Calculated properties

compound; space group; case; method; remark; result
clean (111) surface of copper; -; "reaction [C4H10O3P]* + Ru(tmm)(CO)3 → [C4H10O3P]Ru(tmm)(CO)2* + CO (Ru(tmm)(CO)3 = tricarbonyl(trimethylenemethane)ruthenium) at a full inhibitor layer of butylphosphonic acid (bound by BuPO3H2 → PC4H10O3* + ½ H2; 5.4 per nm²), 1.48 nm² supercell, gas pressure 10 Pa"; transition-state theory on optB88-vdW//r²SCAN+rVV10; "not checked against measurements; from a constrained structure, not a true saddle; with estimated vibrations"; log10 of the forward rate constant from the adsorbed state (s⁻¹) at 250 °C -39.2
otherwise H-covered 4H-SiC(0001) with bilayer steps; -; "reaction SiCl3CH3(g) → SiCl2CH3* + Cl* (dissociative adsorption; SiCl2CH3 goes to the C atom and Cl to the Si atom) at an atom of a step's edge and a top atom bonded to it (bare C and bare Si), 2.62 nm² cell"; ωB97M-V//r²SCAN+rVV10; r2SCAN+rVV10 missed its lab check on barriers; "surface reaction barrier from the adsorbed reactant, E_act 0.41 eV; apparent activation energy (TS relative to the separated reactants) -0.45 eV; barrier for the reverse reaction 1.78 eV; overall barrier height, largest energy difference between any state and a later, higher one 0.41 eV"
θ-Al2O3; C2/m; N on O's site, charge +2, spin 1/2, on the O site with 3 Al at a mean 1.83 Å, about C1 symmetry, nucleus: Al with 3 O at 1.72 to 1.75 Å and 1 N at 1.91 Å, 1.91 Å from the atom with the most spin; DD-PBE0 on HSE06 geometries; -; "quadrupole coupling constant CQ(²⁷Al) 9.40 MHz; net spin within the atom's Voronoi cell 0.002 electrons"
C2H5* dissociation to C2H4* + H* at the (110) surface of tungsten; -; -; RPBE//rev-vdW-DF2; -; forward barrier Ea,fwd, referenced to the adsorbed reactant 0.31 eV